Computed values

crystal, symmetry, case, theory, remark, result
CaPt₃P, Pm, "neutral calcium monovacancy, 30-atom cell, from the pure elements", DFT-HSE06, doubtful: it includes the strain energy of another functional's geometry, defect formation enthalpy ΔH_f 3.48 eV
TiTaWAl, F-43m, "substitutional niobium impurity at the titanium site, 1 in 8", rev-vdW-DF2, doubtful, electronic DOS in a window of about ±0.4 eV centered on the Fermi energy 0.774 states/eV per atom
Ba₃Ir₄Ge₄, I-42m, "substitutional cobalt impurity at the iridium site, 1 in 12", DFT (LDA), doubtful: it includes the strain energy of another functional's geometry, substitution energy E_sub 0.57 eV
ZrSc7Pt4Zn2, Cm, middle pair, DFT-HSE06, doubtful: it includes the strain energy of another functional's geometry, pairwise interaction energy ΔE_int (positive = repulsive) -0.202 eV
KAcCl₄, P4/mmm, "substitutional sodium impurity at the potassium site, 12.5% Na", DFT-HSE06, -, length of lattice vector a 4.990 angstrom; lattice parameter c 7.398 angstrom; mean dopant-site bond length (CN = 8) 3.123 angstrom; volume change per atom -1.075 %
NiPO4, I41md, -, TM, -, m_e* 1.43 m₀
K₂NaNbSe₄, -, "film with its surfaces parallel to the (100) planes, about 12 Å thick (on the ordered crystal's own axes)", TM, -, IP 5.64 eV
Rb₂CaZn₂Se₄ (0 1 0), C2/m, 8.2 Å film, DFT (LDA), -, IP 4.34 eV
Ga6N3P2As, Pm, "neutral Li interstitial, 24-atom cell", rev-vdW-DF2, -, electronic DOS in a window of about ±0.4 eV centered on the Fermi energy 0.123 states/eV per atom
IrRh2Pt, R-3m, "(11-20) surface, 5.4 Å film", DFT-PBEsol, -, work function 5.05 eV
Sr₂HgP₂, Cmc2₁, "substitutional sodium impurity at the strontium site (5-fold site), 25% Na", r2SCAN+rVV10, -, theoretical maximum gap around the Fermi energy 0.834 eV; theoretical energy gap between occupied and unoccupied states 0.000 eV
La2Ir6Zn, P-3m1, -, DFT-PBEsol, -, electronic DOS in a window of about ±0.4 eV centered on the Fermi energy 0.895 states/eV per atom
SrAs₂O₆ (10-11), P6₃/mcm, 3.9 Å film, r2SCAN+D3(BJ), -, E_vac − E_CBM 3.92 eV
PbTe2, Pa-3, "(001) surface, 11.4 Å film", WC, doubtful: it includes the strain energy of another functional's geometry, surface energy γ 0.23 J m-2
Ag2ClBr, I-42d, "(110) surface, 4.2 Å film", HSEsol, -, E_vac − E_CBM 3.51 eV
IrAg₂Zn₈ (0 1 0), Immm, 10.1 Å film, DFT-r2SCAN, -, ⟨d_NN⟩ 2.571 angstrom; slab thickness d between the centres of the outermost atoms 9.425 angstrom; minimum nearest-neighbour distance 2.471 angstrom
TiNb₂Sn (1 1 0), F-43m, 4.6 Å film, DFT-r2SCAN, -, ⟨d_NN⟩ 2.665 angstrom; slab thickness d between the centres of the outermost atoms 3.145 angstrom; minimum nearest-neighbour distance 2.578 angstrom
bridgmanite (magnesium metasilicate), Pnma, "substitutional sodium impurity at the magnesium site, 1 in 8", HLE17, -, total magnetization of the cell 0.996 Bohr magnetons; maximum local spin moment 0.105 Bohr magnetons
CdSb₆S₈I₄, P-1, "neutral antisite cadmium on the iodine sublattice (3-fold site), 38-atom cell, from the pure elements", DFT-HSE06, doubtful: it includes the strain energy of another functional's geometry, defect formation enthalpy ΔH_f 2.15 eV
Sc₈FeCu₂, C2/m, "neutral scandium self-interstitial, 33-atom cell", vdW-DF2, -, electronic DOS in a window of about ±0.4 eV centered on the Fermi energy 0.947 states/eV per atom
rocksaline MgMoN₂, -, "substitutional manganese impurity at the magnesium site, 12.5% Mn", DFT-HSE06, -, length of lattice vector a 2.895 angstrom; lattice parameter c 10.53 angstrom; mean dopant-site bond length (CN = 6) 2.179 angstrom; volume change per atom 0.647 %
Hf₃ZrN, Pm-3m, -, DFT-PBEsol, -, electronic DOS in a window of about ±0.4 eV centered on the Fermi energy 0.809 states/eV per atom
ScAgZn2, F-43m, "(110) surface, 6.8 Å film", DFT-HSE06, doubtful: it includes the strain energy of another functional's geometry, surface energy γ 1.16 J m-2
MoPd₆Zn, P4/mmm, "neutral interstitial boron atom, 32-atom cell", DFT-r2SCAN, -, largest displacement magnitude among host-lattice atoms 0.166 angstrom